[r2SCAN+rVV10] a-SiO_x with x = 1.75 (simulation cell: Si40O70), reaction Si-Si + HCl → Si-Cl + H-Si of one molecule with one Si-Si bond, at one 2.35 Å bond picked for a low transition state, with the attacked Si bonded to 3 O and 1 Si, and the leaving Si to 3 O and 1 Si at angles of 102°, 103° and 132° to the bond (remark: the glass is a bond-switching model; the highest of 2 saddles): zero-point correction to the transition-state energy (relative to the free gas and the empty glass) = 0.02 eV
[r2SCAN+rVV10] sp²-bonded a-BN, reaction B-N + HBr → B-Br + H-N of one molecule with one B-N bond, at one 1.44 Å bond picked as typical, with the attacked B bonded to 3 N, and the leaving N to 3 B at angles of 110° and 119° to the bond (remark: the glass is a bond-switching model; the highest of 3 saddles): zero-point correction to the transition-state energy (relative to the free gas and the empty glass) = 0.00 eV
[r2SCAN+rVV10] a-HfAl2O5, reaction Al-O + H2 → Al-H + H-O of one molecule with one Al-O bond, at one 1.66 Å bond picked for a low transition state, with the attacked Al bonded to 4 O, and the leaving O to 2 Al at an angle of 139° to the bond (remark: a learned potential made the glass; other bonds change too; the attacked bond doesn't fully break): zero-point correction to the transition-state energy (relative to the free gas and the empty glass) = 0.24 eV, zero-point correction to the reaction energy (from the free gas and the empty glass) = 0.25 eV
[r2SCAN+rVV10] adsorbate-free Pt(111), reaction MoOCl4 → MoOCl3* + Cl* (dissociative adsorption), 1.07 nm² cell (remark: its electronic state is in doubt; the saddle covers only a later part of the step): zero-point correction to the transition-state energy (relative to the separated reactants) = 0.00 eV
[r2SCAN+rVV10] non-crystalline Si2N2O with functional groups at areal densities of 1.7 nm⁻² (NH2), 3.4 nm⁻² (OH) and 3.4 nm⁻² (NH), etch step (*NH)2(*O)Si(OH) + HF(g) + NH3(g) → (*NH)(*O)SiF(OH) + *NH2 + NH3(g) (HF breaking the Si-N back bond, with NH3 as the proton's relay), at the Si that starts bonded to O at 1.62, O at 1.66, N at 1.70 and N at 1.73 Å, whose 1.73 Å bond breaks, 1.18 nm² cell (remark: one patch of a glass that a learned potential made; one site of one small amorphous model; the surface is metastable, as it has a lower form): zero-point correction to the transition-state energy (relative to the separated reactants) = 0.25 eV
[r2SCAN+rVV10] amorphous hydrogenated silicon carbonitride (a-SiCN:H) containing 21 at.% hydrogen (Si46N32C26H28 model), reaction Si-H + H2 → Si-H + H2 of one molecule with one Si-H bond, at one 1.49 Å bond picked as typical, with the attacked Si bonded to 1 H, 1 N and 2 C, and the leaving H to 1 Si (remark: the glass is a bond-switching model; other bonds change too; this glass's gap and easiest reactions may be those of defects): zero-point correction to the transition-state energy (relative to the free gas and the empty glass) = 0.10 eV
[r2SCAN+rVV10] hydroxylated m-HfO2(-111) with 2.3 terminal and 2.3 bridging OH groups per nm², reaction O-H* + Cu(hfac)(vtms) → O-Cu(vtms)* + Hhfac (first ligand exchange; vtms = vinyltrimethylsilane), 1.31 nm² cell: zero-point correction to the transition-state energy (relative to the separated reactants) = -0.02 eV, zero-point correction to the reaction energy (from the separated reactants to the separated products) = 0.02 eV
[r2SCAN+rVV10] a-Zn2SiO4, reaction Si-O + H2 → Si-H + H-O of one molecule with one Si-O bond, at one 1.65 Å bond picked for a low product, with the attacked Si bonded to 4 O, and the leaving O to 1 Si and 2 Zn at angles of 91° and 111° to the bond (remark: a learned potential made the glass; other bonds change too; reducing the cations instead may be far more favourable): zero-point correction to the transition-state energy (relative to the free gas and the empty glass) = 0.12 eV, zero-point correction to the reaction energy (from the free gas and the empty glass) = 0.28 eV
[r2SCAN+rVV10] a-SiC:H with 42 at.% H (modeled as Si40C44H60), reaction Si-C + HCl → Si-Cl + H-C of one molecule with one Si-C bond, at one 1.95 Å bond picked as typical, with the attacked Si bonded to 1 H and 3 C, and the leaving C to 4 Si at angles of 108°, 109° and 110° to the bond (remark: the glass is a bond-switching model; the highest of 2 saddles; a higher saddle may lie on the way): zero-point correction to the transition-state energy (relative to the free gas and the empty glass) = -0.02 eV
[r2SCAN+rVV10] silanol-terminated SiO2(101) in the α-cristobalite structure, α_OH = 4.9 OH/nm² (single silanols only), reaction O-W(NtBu)2(NMe2)* + O3 → O-W(NtBu)2(NMeCH2-OOOH)* (oxidant's insertion; following O-H* + W(NtBu)2(NMe2)2 → O-W(NtBu)2(NMe2)* + HNMe2; the grafted W is bonded to one O of the surface), 1.63 nm² cell: zero-point correction to the transition-state energy (relative to the separated reactants) = -0.09 eV, zero-point correction to the reaction energy (from the separated reactants to the product) = 0.13 eV
[r2SCAN+rVV10] a-GeSe, reaction Ge-Se + NH3 → Ge-NH2 + H-Se of one molecule with one Ge-Se bond, at one 2.43 Å bond picked for a low transition state, with the attacked Ge bonded to 2 Se and 2 Ge, and the leaving Se to 2 Ge at an angle of 94° to the bond (remark: a learned potential made the glass; the highest of 2 saddles): zero-point correction to the transition-state energy (relative to the free gas and the empty glass) = -0.06 eV
[r2SCAN+rVV10] organosilicate glass (SiCOH) with CH3/Si = 1 (Si22C22O33H66 model), reaction Si-O + H2S → Si-SH + H-O of one molecule with one Si-O bond, at one 1.62 Å bond picked as typical, with the attacked Si bonded to 3 O and 1 C, and the leaving O to 2 Si at an angle of 148° to the bond (remark: the glass is a bond-switching model; rough, as the saddle's unstable mode wasn't resolved): zero-point correction to the transition-state energy (relative to the free gas and the empty glass) = 0.11 eV
[r2SCAN+rVV10] (OH + H)/Ge(100)-(2×1) (one pair on each dimer, every OH on the same side of the row), etch step (*Ge)2(*GeH)Ge(OH) + HBr(g) → (*Ge)2(*GeH)GeBr + H2O(g) (HBr replacing OH), at the Ge that starts bonded to O at 1.80, Ge at 2.44, Ge at 2.45 and Ge at 2.52 Å, whose 1.80 Å bond breaks, 1.28 nm² cell (remark: the saddle covers only a later part of the step): zero-point correction to the transition-state energy (relative to the separated reactants) = 0.16 eV